First-principles data

| Compound | System | Method | Remark | Result |
|---|---|---|---|---|
| free-standing ZrO2 slab (parent phase: polar orthorhombic Pca21, orientation: (100), cation layers: 6) | bulk P along [001], HF surface density of 1 per 26 Å² on each of the two faces | HSE06 on r²SCAN+rVV10 geometries | this method missed its lab check; sensitive to the arrangement of H; the k-mesh can miss a band edge | ionization energy from the bulk VBM averaged over both surfaces 8.77 eV |
| freestanding Hf0.5Zr0.5O2 membrane with (001) faces and 2 cation layers, derived from the tetragonal P42/nmc polymorph | indexed on a 3.6 × 3.6 × 5.2 Å cell, Hf and Zr in alternate planes, in-plane lattice relaxed, with areas as cut, bare, held to its symmetry | r²SCAN+rVV10 | not checked against measurements; keeps its phase only while its symmetry is held; the k-mesh can miss a band edge | IP (average of both sides) 8.66 eV; E_vac − E_CBM averaged over both faces 3.35 eV; calculated band gap (counting any surface states) 5.3 eV |
| a free-standing (110) film of 2 cation layers cut from polar orthorhombic (Pmn21) HfO2 | indexed on a 3.4 × 5.1 × 3.8 Å cell, bare | r²SCAN+rVV10 | the same calculation in HSE06 missed its lab check; the k-mesh can miss a band edge | ionization energy from the bulk VBM averaged over both surfaces 7.21 eV |